Calculated properties

Calculations on an In atom (bonded to 6 O at 2.07 to 2.39 Å) in non-crystalline In–Ga–Zn oxide with [In]:[Ga]:[Zn] = 10:1:1 (sample 5, generated by quenching, no defect introduced) with r2SCAN with semicore states (remark: such values missed their lab check, which had only other elements; a learned potential made the glass) yield a quadrupole coupling constant C_Q of ¹¹⁵In of -141 MHz.
With LAK on r2SCAN geometries, we obtain for an In atom (bonded to 5 O; 3.07 Å from the defect) at an O vacancy holding two H (charge +2; as one H on metal and a hydroxyl; the missing O was bonded to 3 In; nearest metals In at 1.9 Å, In at 2.2 Å, In at 2.7 Å, In at 3.1 Å and In at 3.3 Å) in amorphous In-Zn oxide (In:Zn = 5:1) (remark: such values missed their lab check, which had only other elements; a learned potential made the glass; the sign means little, as η is near 1) a quadrupole coupling constant C_Q of ¹¹⁵In of -214 MHz.
Calculations on an In atom (bonded to 5 O; 3.43 Å from the defect) at interstitial H (charge +1; as a hydroxyl; nearest metals Zn at 2.4 Å, Zn at 2.6 Å, In at 2.7 Å, In at 2.9 Å and In at 2.9 Å) in In-Zn-O in the amorphous phase (In:Zn at. ratio 2:1) with DFT-r2SCAN (remark: such values missed their lab check, which had only other elements; a learned potential made the glass) yield a quadrupole coupling constant C_Q of ¹¹⁵In of 160 MHz and an asymmetry parameter of the nuclear quadrupole interaction of 0.36.
Calculations on an In atom (bonded to 6 O at 2.11 to 2.41 Å) in In-Ga-O in the amorphous phase (In:Ga at. ratio 1:2) (sample 7, generated by quenching, no defect introduced) with LAK on r2SCAN geometries (remark: such values missed their lab check, which had only other elements; a learned potential made the glass; the sign means little, as η is near 1) yield a quadrupole coupling constant C_Q of ¹¹⁵In of -137 MHz.
Calculations on an In atom (bonded to 6 O at 2.05 to 2.36 Å) in amorphous In2O3 (a-In2O3) (sample 6, generated by quenching, no defect introduced) with r2SCAN with semicore states (remark: such values missed their lab check, which had only other elements; a learned potential made the glass) yield a quadrupole coupling constant C_Q of ¹¹⁵In of 216 MHz.
Calculations on an In atom (bonded to 5 O; 2.72 Å from the defect) at an O vacancy with one H 2.8 Å away (charge -1; as H on metal; the missing O was bonded to 2 In and 2 Ga; the metals nearest to the vacant site are In at 1.8 Å, Ga at 1.9 Å, In at 2.2 Å, Ga at 2.5 Å and Ga at 3.6 Å) in In-Ga-O in the amorphous phase (In:Ga at. ratio 2:1) with LAK on r2SCAN geometries (remark: such values missed their lab check, which had only other elements; a learned potential made the glass; metals trap two of the electrons, and in HSE06 such forms are almost never as stable as charge +1; includes a lasting rearrangement of the glass) yield a quadrupole coupling constant C_Q of ¹¹⁵In of 283 MHz.
Calculations on an In atom (bonded to 5 O; 3.41 Å from the defect) at an O vacancy (charge 0; the missing O was bonded to 2 In and 1 Ga; nearest metals In at 1.9 Å, In at 2.1 Å, Ga at 2.1 Å, In at 3.4 Å and In at 3.5 Å) in amorphous In-Ga oxide (In:Ga = 3:1) with HSE06 on r2SCAN geometries (remark: such values missed their lab check, which had only other elements; a learned potential made the glass; it may ionize in a larger cell) yield a quadrupole coupling constant C_Q of ¹¹⁵In of 154 MHz.
Calculations on an In atom (bonded to 4 O; 3.78 Å from the defect) at an O vacancy holding two H (charge 0; as two H on metals; the missing O was bonded to 3 In and 1 Ga; nearest metals In at 1.9 Å, In at 2.1 Å, Ga at 2.4 Å, In at 2.5 Å and In at 3.9 Å) in In-Ga-O in the amorphous phase (In:Ga at. ratio 1:1) with HSE06 on r2SCAN geometries (remark: such values missed their lab check, which had only other elements; a learned potential made the glass) yield a quadrupole coupling constant C_Q of ¹¹⁵In of 413 MHz.
Calculations on an In atom (bonded to 6 O at 2.07 to 2.64 Å) in non-crystalline In–Ga–Zn oxide with [In]:[Ga]:[Zn] = 3:1:1 (sample 8, generated by quenching, no defect introduced) with LAK on r2SCAN geometries (remark: such values missed their lab check, which had only other elements; a learned potential made the glass) yield a quadrupole coupling constant C_Q of ¹¹⁵In of 212 MHz.